r²SCAN gives tetragonal PrNi2B2C in I4/mmm a reflectance (450 nm) of 53 %, a reflectance (550 nm) of 48 %, a reflectance (633 nm) of 46 % and a reflectance (650 nm) of 46 %.